[HSE06] MoS3, ultrathin sheet, +1% in-plane biaxial strain: EA = 5.6 eV